Simulation summary

the aqueous cleavage of the Ge-O bond of GeF3-OGe(OH)3 (a cluster model of GeO2) by HF, 3 further explicit waters, etchant at 1 mol/L, associative path
functional: PBE0-D3(BJ)/SMD//B3LYP-D4
remark: this method missed its lab check; no saddle was found, so a constrained structure stands in for it; in ωB97M-V/SMD it lies below a neighboring minimum, so is no barrier from that side
free energy of TS1 (Ge–F formation with H transfer) relative to the isolated reactants at 25 °C: 14.4 kJ mol⁻¹

aqueous Si(SiH₃)₃–F + H2O reaction (Si–F cleavage, cluster model of Si following a halogen etch), 6 further explicit waters, in pure water, associative path
functional: r2SCAN-D4/SMD//B3LYP-D4
remark: this method missed its lab check; no saddle was found, so a constrained structure stands in for it
ΔG_TS1 relative to the sum of the isolated reactants (Si–O bond making, T = 25 °C): 33.8 kJ mol⁻¹

the aqueous cleavage of the Si-O bond of Si(OSiH3)F2-OSiH3 (a cluster model of SiO2) by F⁻ with NH4⁺, 3 further explicit waters, etchant at 1 mol/L, its parts already together, associative path
functional: r2SCAN-D4/SMD//B3LYP-D4
remark: this method missed its lab check; in ωB97M-V/SMD it lies below a neighboring minimum, so is no barrier from that side
ΔG_TS1 relative to the sum of the isolated reactants (Si–F bond making, T = 25 °C): 12.3 kJ mol⁻¹
ΔG(TS4) vs. separated reactants (Si–O cleavage, 25 °C): 26.2 kJ mol⁻¹

Ge-Si bond breaking by F⁻(aq) in SiGe modeled as a Ge(OH)₂F-SiH₃ cluster, 3 further explicit waters, etchant at 1 mol/L, associative path
functional: PBE0-D3(BJ)/SMD//B3LYP-D4
remark: this method missed its lab check; in ωB97M-V/SMD it lies below a neighboring minimum, so is no barrier from that side
ΔG_TS1 relative to the sum of the isolated reactants (Ge–F bond making, T = 25 °C): 14.3 kJ mol⁻¹
G(TS3, H transfer) − G(isolated reactants) at 25 °C: 141.6 kJ mol⁻¹

H₃O⁺-assisted Ge–O bond scission of GeH₃-OH by aqueous HF, 3 further explicit waters, etchant at 1 mol/L, its parts already together, associative path
functional: PBE0-D3(BJ)/SMD//B3LYP-D4
remark: this method missed its lab check; in ωB97M-V/SMD it lies below a neighboring minimum, so is no barrier from that side
free energy of TS1 (Ge–F formation with H transfer) relative to the isolated reactants at 25 °C: 17.9 kJ mol⁻¹

the aqueous oxidation of the Si-Ge bond of SiH(GeH3)F-GeH3 (a cluster model of SiGe) by peracetic acid, 3 further explicit waters, etchant at 1 mol/L, multistep oxidation
functional: r2SCAN-D4/SMD//B3LYP-D4
remark: this method missed its lab check; in ωB97M-V/SMD it lies below a neighboring minimum, so is no barrier from that side
free energy of TS1 (Si–O formation with H transfer) relative to the isolated reactants at 25 °C: 30.4 kJ mol⁻¹

the aqueous oxidation of the Si-Si bond of Si(SiH3)F2-SiH3 (a cluster model of silicon) by HO2⁻, 3 further explicit waters, etchant at 1 mol/L, multistep oxidation
functional: DLPNO-CCSD(T)/CBS//B3LYP-D4 plus ωB97M-V/SMD solvation
remark: this method missed its lab check; no saddle was found, so a constrained structure stands in for it
ΔG_TS1 relative to the sum of the isolated reactants (Si–O bond making, T = 25 °C): 25.2 kJ mol⁻¹

the aqueous cleavage of the Si-O bond of Si(OH)F2-OSiH3 (a cluster model of SiO2) by F⁻, 6 further explicit waters, etchant at 1 mol/L, associative path
functional: PBE0-D3(BJ)/SMD//B3LYP-D4
remark: this method missed its lab check; in ωB97M-V/SMD it lies below a neighboring minimum, so is no barrier from that side
ΔG_TS1 relative to the sum of the isolated reactants (Si–F bond making, T = 25 °C): 12.7 kJ mol⁻¹
G(TS3, H transfer) − G(isolated reactants) at 25 °C: 28.6 kJ mol⁻¹
G(TS4) − G(separated reactants) for H transfer at 25 °C: 30.4 kJ mol⁻¹

Si-Si bond cleavage by aqueous OH⁻ in the Si(OSiH₃)₂(SiH₃)-SiH₃ cluster model of silicon beneath its native oxide, 3 further explicit waters, etchant at 1 mol/L, associative path
functional: ωB97M-V/C-PCM//B3LYP-D4
remark: this method missed its lab check; in ωB97M-V/SMD it lies below a neighboring minimum, so is no barrier from that side
free energy of TS1 (Si–O formation with H transfer) relative to the isolated reactants at 25 °C: 33.9 kJ mol⁻¹

HF₂⁻-mediated Si–Ge bond scission in the SiGe model cluster SiH₂F-GeH₃ in water, 3 further explicit waters, etchant at 1 mol/L, associative path
functional: DLPNO-CCSD(T)/CBS//B3LYP-D4 plus ωB97M-V/SMD solvation
remark: this method missed its lab check; no saddle was found, so a constrained structure stands in for it
ΔG_TS1 relative to the sum of the isolated reactants (Si–F bond making, T = 25 °C): 30.4 kJ mol⁻¹

the aqueous cleavage of the Si-Si bond of Si(SiH3)2F-SiH3 (a cluster model of silicon) by F⁻, 3 further explicit waters, etchant at 1 mol/L, associative path
functional: DLPNO-CCSD(T)/CBS//B3LYP-D4 plus ωB97M-V/SMD solvation
remark: this method missed its lab check; no saddle was found, so a constrained structure stands in for it
ΔG_TS1 relative to the sum of the isolated reactants (Si–F bond making, T = 25 °C): 37.8 kJ mol⁻¹
ΔG(separated reactants → TS2) for Si–Si bond cleavage at 25 °C: 76.8 kJ mol⁻¹

aqueous cleavage of the P-O bond of [PH(O)2-OCH2CH3]⁻ by OH⁻, 3 further explicit waters, etchant at 1 mol/L, associative path
functional: PBE0-D3(BJ)/SMD//B3LYP-D4
remark: this method missed its lab check; in ωB97M-V/SMD it lies below a neighboring minimum, so is no barrier from that side; continuum solvation is poor at so high a charge
ΔG_TS1 relative to the sum of the isolated reactants (P–O bond making, T = 25 °C): 120.1 kJ mol⁻¹
Gibbs free energy ΔG at 25 °C of the second transition state, in which the P–O bond breaks and H is transferred, referenced to infinitely separated reactants: 118.0 kJ mol⁻¹

reaction of liquid water with Ge(SiH₃)(OH)₂-H (a cluster model of SiGe) that breaks the Ge-H bond, 3 further explicit waters, in pure water, associative path
functional: LC-ωPBE-D3(BJ)/SMD//B3LYP-D4
remark: this method missed its lab check; in ωB97M-V/SMD it lies below a neighboring minimum, so is no barrier from that side
ΔG‡(TS1) relative to separated reactants (Ge–O formation + 2 H transfers, 25 °C): 95.2 kJ mol⁻¹

hydrolysis of Si(NHSiH₃)(OSiH₃)(OH)-OSiH₃ (a SiON cluster model) at the Si-O bond by liquid water, 3 further explicit waters, in pure water, associative path
functional: ωB97M-V/C-PCM//B3LYP-D4
remark: this method missed its lab check; in ωB97M-V/SMD it lies below a neighboring minimum, so is no barrier from that side
ΔG_TS1 relative to the sum of the isolated reactants (Si–O bond making, T = 25 °C): 49.4 kJ mol⁻¹
G_rel of the 2nd TS (H transfer, 25 °C, reference: reactants at infinite separation): 84.7 kJ mol⁻¹
G(TS3, H transfer) − G(isolated reactants) at 25 °C: 82.2 kJ mol⁻¹
ΔG(TS4) vs. separated reactants (Si–O cleavage, 25 °C): 73.3 kJ mol⁻¹

the aqueous cleavage of the Si-O bond of SiH2(OH)-OSiH3 (a cluster model of hydrogen silsesquioxane) by water, 3 further explicit waters, in pure water, associative path
functional: r2SCAN-D4/SMD//B3LYP-D4
remark: this method missed its lab check; in ωB97M-V/SMD it lies below a neighboring minimum, so is no barrier from that side
ΔG‡(TS1) relative to separated reactants (Si–O formation + 2 H transfers, 25 °C): 62.4 kJ mol⁻¹
Gibbs free energy ΔG at 25 °C of the second transition state, in which the Si–O bond breaks and H is transferred, referenced to infinitely separated reactants: 63.5 kJ mol⁻¹

the aqueous cleavage of the Si-F bond of SiF3-F by HO2⁻ (keeping its O-O bond), 3 further explicit waters, etchant at 1 mol/L, associative path
functional: r2SCAN-D4/SMD//B3LYP-D4
remark: this method missed its lab check; no saddle was found, so a constrained structure stands in for it
ΔG_TS1 relative to the sum of the isolated reactants (Si–O bond making, T = 25 °C): 18.2 kJ mol⁻¹

Ga-N bond breaking by Cl⁻(aq) in GaN modeled as a Ga(OH)₂(H₂O)-NHGa(OH)₂(H₂O) cluster, 3 further explicit waters, etchant at 1 mol/L, a path on which the metal first binds the new group
functional: ωB97M-V/SMD//B3LYP-D4
remark: this method missed its lab check; in ωB97M-V/SMD it lies below a neighboring minimum, so is no barrier from that side; includes the metal's uptake of water; the metal may hold too few waters; forms with a further bridge, which can be much lower, were left out
free energy of TS1 (Ga–Cl formation with H transfer) relative to the isolated reactants at 25 °C: 1.0 kJ mol⁻¹

the aqueous cleavage of the Si-Br bond of SiH2(SiH3)-Br (a cluster model of silicon after a halogen's etch) by acid hydrolysis with H3O⁺, 3 further explicit waters, etchant at 1 mol/L, associative path
functional: ωB97M-V/SMD//B3LYP-D4
remark: this method missed its lab check; no saddle was found, so a constrained structure stands in for it; probably too high, as the hydronium must stay beside the bond
ΔG_TS1 relative to the sum of the isolated reactants (Si–O bond making, T = 25 °C): 54.4 kJ mol⁻¹

aqueous cleavage of the Si-O bond of Si(CH(CH3)2)(OH)2-OSiH3 (a cluster model of a low-k film or a silane's monolayer) by water, 3 further explicit waters, in pure water, associative path
functional: ωB97M-V/C-PCM//B3LYP-D4
remark: this method missed its lab check; in ωB97M-V/SMD it lies below a neighboring minimum, so is no barrier from that side
ΔG‡(TS1) relative to separated reactants (Si–O formation + 2 H transfers, 25 °C): 111.6 kJ mol⁻¹
Gibbs free energy ΔG at 25 °C of the second transition state, in which the Si–O bond breaks and H is transferred, referenced to infinitely separated reactants: 113.9 kJ mol⁻¹

aqueous-phase acidic Si–Br hydrolysis with H₃O⁺ in a Si(SiH₃)₃–Br cluster representing silicon after halogen etching, 3 further explicit waters, etchant at 1 mol/L, associative path
functional: DLPNO-CCSD(T)/CBS//B3LYP-D4 plus ωB97M-V/SMD solvation
remark: this method missed its lab check; no saddle was found, so a constrained structure stands in for it; probably too high, as the hydronium must stay beside the bond
ΔG_TS1 relative to the sum of the isolated reactants (Si–O bond making, T = 25 °C): 66.9 kJ mol⁻¹
Gibbs free energy ΔG at 25 °C of the second transition state, in which the Si–Br bond breaks and H is transferred, referenced to infinitely separated reactants: 102.4 kJ mol⁻¹

the aqueous cleavage of the Si-O bond of Si(OSiH3)(OH)2-OSiH3 (a cluster model of SiO2) by water, 3 further explicit waters, in pure water, associative path
functional: ωB97M-V/SMD//B3LYP-D4
remark: this method missed its lab check; in ωB97M-V/SMD it lies below a neighboring minimum, so is no barrier from that side
ΔG_TS1 relative to the sum of the isolated reactants (Si–O bond making, T = 25 °C): 49.5 kJ mol⁻¹
free energy of the second transition state (2 hydrogen transfers) with respect to the isolated reactants at 25 °C: 85.8 kJ mol⁻¹
G(TS3, H transfer) − G(isolated reactants) at 25 °C: 78.4 kJ mol⁻¹
ΔG(TS4) vs. separated reactants (Si–O cleavage, 25 °C): 76.5 kJ mol⁻¹

Si-H bond oxidation by H₂O₂ in water (SiGe cluster model Si(GeH₃)(OH)₂-H), 3 further explicit waters, etchant at 1 mol/L, multistep oxidation
functional: r2SCAN-D4/SMD//B3LYP-D4
remark: this method missed its lab check; in ωB97M-V/SMD it lies below a neighboring minimum, so is no barrier from that side
free energy of TS1 (Si–O formation with H transfer) relative to the isolated reactants at 25 °C: 51.9 kJ mol⁻¹

NH₃ attack on the germanium model cluster GeH₂(GeH₃)-GeH₃ with Ge–Ge bond rupture in aqueous solution, 3 further explicit waters, etchant at 1 mol/L, direct path with no adduct
functional: PBE0-D3(BJ)/SMD//B3LYP-D4
remark: this method missed its lab check; no saddle was found, so a constrained structure stands in for it; in ωB97M-V/SMD it lies below a neighboring minimum, so is no barrier from that side
TS1 Gibbs energy minus the sum of the isolated reactant Gibbs energies (Ge-N formation, Ge-Ge scission, T = 25 °C): 138.2 kJ mol⁻¹

water attack on the SiN_x model cluster SiF₃-NH₂ in the aqueous phase with rupture of the Si–N bond, 3 further explicit waters, in pure water, associative path
functional: ωB97M-V/SMD//B3LYP-D4
remark: this method missed its lab check; no saddle was found, so a constrained structure stands in for it
ΔG_TS1 relative to the sum of the isolated reactants (Si–O bond making, T = 25 °C): 21.4 kJ mol⁻¹